compound	method	energy relative to the starting structure [eV]
Si: the Si(001) surface with 1 P and 1 H added, structure d8a363	PBEsol	0.19